Task: estimate the rev-vdW-DF2//r²SCAN+rVV10 result for (1,3-cyclohexadiene)(methylcyclopentadienyl)iridium adsorbed on a full inhibitor layer of aniline (bound by aniline → C6H6N* + ½ H2; 5.4 per nm²) on bare (111) face of copper (simulation cell cross-section 1.48 nm²) (remark: not checked against measurements).
Answer: molecular E_ads, negative for exothermic adsorption -0.45 eV

Task: estimate the optB88-vdW//r²SCAN+rVV10 result for the reaction Ir(acac)3 → IrC5H7O2* + C5H7O2* + C5H7O2* (in which further bonds part too; Ir(acac)3 = tris(acetylacetonato)iridium) on TiN(100) (clean surface) (simulation cell cross-section 1.78 nm²) (remark: r2SCAN+rVV10 missed its lab check on barriers; a structure isn't fully relaxed; the adsorbed molecule has a nearly broken bond).
Answer: energy barrier with respect to the adsorbed state 0.16 eV

Q: What does HSE06-D3(BJ)//r²SCAN+rVV10 give for the reaction O-H* + InCp → O-In* + CpH (InCp = (cyclopentadienyl)indium) at a full inhibitor layer of (dimethylamino)trimethylsilane (bound by SiMe3(NMe2) + H* → SiC3H9* + C2H7N; 2.5 per nm²) on OH-terminated amorphous HfO2 (6.7 OH nm⁻²) (simulation cell cross-section 1.19 nm²) (remark: not checked against measurements; one patch of a glass that a learned potential made)?
A: The transition-state energy referenced to the reactants at infinite separation is 0.41 eV, the energy barrier with respect to the adsorbed state is 1.16 eV, the ETS(inhibited) − ETS(uninhibited), each at its best site is 0.49 eV, the adsorbed-product state energy with respect to the isolated reactants is -0.55 eV and the ΔE_rxn (separated reactants → separated products) is 0.02 eV.

Task: estimate the r²SCAN+rVV10 result for the reaction MoO2Br2 → MoO2Br* + Br* at a full inhibitor layer of bis(dimethylamino)dimethylsilane (bound by SiMe2(NMe2)2 → SiC4H12N* + C2H6N*; 1.3 per nm²), less one molecule per cell, on bare W(110) (1.48 nm² cell) (remark: not checked against measurements; an unconfirmed saddle; other bonds change too).
Answer: transition-state energy referenced to the reactants at infinite separation -4.84 eV and ETS(inhibited) − ETS(uninhibited), each at its best site 0.72 eV

Q: What does transition-state theory on r²SCAN+rVV10 give for bis(N,N'-diisopropylacetamidinato)manganese adsorbed on a full inhibitor layer of (dimethylamino)trimethylsilane (bound by SiMe3(NMe2) + H* → SiC3H9* + C2H7N; 0.7 per nm²) on methylated a-SiO2 (SiOCH model) with 2.8 Si-CH3 and 1.4 OH per nm² (simulation cell cross-section 1.45 nm²) (remark: not checked against measurements; one patch of a glass that a learned potential made; the slab may have a lower form; with estimated vibrations)?
A: The kB T² d ln k_des/dT for molecular desorption at 250 °C is 0.86 eV, the log10 of the prefactor of molecular desorption in s⁻¹ at 250 °C is 20.0, the log10[k_des,mol (s⁻¹)] at 150 °C is 9.7, the log10[k_des,mol (s⁻¹)] at 250 °C is 11.7 and the log10[k_des,mol (s⁻¹)] at 350 °C is 13.0.

Q: What does transition-state theory on ωB97M-V//r²SCAN+rVV10 give for the reaction O-[C6H12BO2]* + MoO2Cl2 → O-MoOCl2(O[C6H12BO2])* at a full inhibitor layer of pinacolborane (bound by HBpin + H* → BC6H12O2* + H2; 2.7 per nm²), less one molecule per cell, on OH-terminated amorphous Al2O3 (7.2 OH nm⁻²) (supercell area 1.11 nm², p_gas = 10 Pa) (remark: not checked against measurements; one patch of a glass that a learned potential made; the slab has a lower form; with estimated vibrations)?
A: The base-10 logarithm of the unimolecular rate constant from the adsorbed state in s⁻¹ at 400 °C is -4.5.

Q: What does transition-state theory on rev-vdW-DF2//r²SCAN+rVV10 give for AlCl3 adsorbed on a full inhibitor layer of (dimethylamino)trimethylsilane (bound by SiMe3(NMe2) → SiC5H14N* + ½ H2; 2.0 per nm²) on bare (110) face of molybdenum (simulation cell cross-section 1.54 nm²) (remark: not checked against measurements; the inhibitors move aside, over an unknown barrier; with estimated vibrations)?
A: The kB T² d ln k_des/dT for molecular desorption at 250 °C is 1.89 eV, the log10[k_des,mol (s⁻¹)] at 150 °C is -5.7, the log10[k_des,mol (s⁻¹)] at 250 °C is -1.3 and the log10[k_des,mol (s⁻¹)] at 350 °C is 1.6.

Q: What does optB88-vdW//r²SCAN+rVV10 give for the reaction [C8H17S]* + Ru(EtCp)2 → EtCp* + [C8H17S]Ru(EtCp) (Ru(EtCp)2 = bis(ethylcyclopentadienyl)ruthenium) at a full inhibitor layer of 1-octanethiol (bound by OctSH → C8H17S* + ½ H2; 5.7 per nm²), less one molecule per cell, on bare Ru(0001) (1.57 nm² cell) (remark: not checked against measurements; a higher saddle may lie on the way; an inhibitor lifts off the surface, over an unknown barrier; from a constrained structure, not a true saddle; includes a rearrangement of the surface; the reference layer relaxed to a lower form; the top may be a constrained point on the way into the layer)?
A: The transition-state energy referenced to the reactants at infinite separation is 2.64 eV and the energy barrier with respect to the adsorbed state is 3.38 eV.